First-principles data

MgNi3 (P63/mmc) by HSE06 → calculated energy band gap 0.00 eV
tetragonal Ti2NiZn5 (I4/mmm), (100) slab, 3.8 Å film by HSE06 → density of states N(E) averaged over approximately E_F ± 0.2 eV 0.369 states/eV per atom, maximum atom-resolved spin moment 1.217 Bohr magnetons
monoclinic Pb3Sn3SeTe5 (P2/m), (110) slab, 11.6 Å film by MACE-MPA-0 (machine-learned potential) → surface energy per unit area 0.23 J/m^2
KOsF6 (R-3) by optB86b-vdW → total magnetic moment per atom 0.38 Bohr magnetons per atom
Ba4CaMg3Ge4 (Pm) by HSE06 → E_f -0.57 eV per atom
MgAl2Se4, In substituting for Al in a sheet, 1 in 8 by r²SCAN → ΔE_sub 0.80 eV
tetragonal LiAlS2 (I-42d) by revTPSS (remark: doubtful: it includes the strain energy of another functional's geometry) → E_f -1.32 eV per atom
Y3VPd12 (P4/mmm), neutral Y-on-Pd antisite (site 2 of 5), 32-atom cell by PBEsol → density of states N(E) averaged over approximately E_F ± 0.4 eV 0.511 states/eV per atom, spin polarization near the Fermi level 22.22 %, M_tot per cell 3.063 Bohr magnetons, maximum atom-resolved spin moment 1.479 Bohr magnetons